First-principles data

crystal; system; theory; remark; quadrupole coupling C_Q of ¹⁷O [MHz]
amorphous phase of InGaZnO4 (270 K/ps quench); "O atom (bonded to 2 In and 1 Ga; 2.53 Å from the defect) at an O vacancy holding two H (charge +2; as one H on metal and a hydroxyl; the missing O was bonded to 2 In, 1 Ga and 1 Zn; nearest metals Ga at 1.7 Å, Zn at 2.2 Å, In at 2.3 Å, In at 2.3 Å and In at 3.7 Å)"; HSE06 on r²SCAN geometries; "such values missed their lab check; a learned potential made the glass"; 6.91